Formula	Space group	Theory	Result
NiSi2 (110) (Fm-3m)/HgPo (110) (Fm-3m) junction	-	r2SCAN+rVV10	shortest distance across 2.67 Å
Ti6Ga3C2	P63/mcm	r²SCAN	density 5.34 g/cm³; cohesive energy 5.34 eV/atom; states at Fermi level 0.554 per eV per atom